DFT results

With CCSD(T)//ωB97X-D3(BJ), we obtain for the reaction SiFClI2(g) → SiFI2(g) + Cl(g) (remark: not checked against measurements) a ΔE_diss(0 K) of 4.53 eV.
Calculations on CF4 adsorbed on hydroxylated m-HfO2(-111), 2.3 terminal + 2.3 bridging OH nm⁻² (coverage 0.76 per nm², intact) with ωB97M-V//r²SCAN+rVV10 (remark: not checked against measurements) yield a binding energy to the surface (negative if bound) of -0.40 eV.
With PBEsol on r²SCAN geometries, we obtain for the intrinsic-type stacking fault on the (111) plane of InP (space group F-43m, #216) (under 2% tensile biaxial strain in the plane) a −eΔφ across the fault, going toward the cation face (φ = electrostatic potential) of 0.040 eV.
With optB88-vdW//r²SCAN+rVV10, we obtain for the reaction [C4H9S]* + Ru(EtCp)2 → EtCp* + [C4H9S]Ru(EtCp) (Ru(EtCp)2 = bis(ethylcyclopentadienyl)ruthenium) at a full inhibitor layer of butanethiol (bound by BuSH + OH* → C4H9S* + H2O; 3.1 per nm²), less one molecule per cell, on amorphous Ta2O5 with 4.7 OH per nm² (1.27 nm² cell) (remark: not checked against measurements; one patch of a glass that a learned potential made; the slab has a lower form) a reaction energy to the fully separated products, referenced to the separated reactants of 1.34 eV.